Computed values

Compound; Symmetry; Functional; Bulk modulus [GPa]
Ti3NSe; Cmcm; SevenNet-0 (machine-learned potential); 113
Cu2HPS4; P1; PET-OMat-S (machine-learned potential); 44
ordered Zr0.75Ti1.25Si; Pm; PET-OMat-S (machine-learned potential); 130
Ti3AlO; Cmcm; SevenNet-l3i5 (machine-learned potential); 136
Co3PdNi; R3m; EAM (force field); 170
NiPt7Al4; Pm; PET-OMat-S (machine-learned potential); 195
Y4SeS3Te2; C2; r2SCAN meta-GGA; 49
CrIr3; Pm-3m; MACE-MPA-0 (machine-learned potential); 343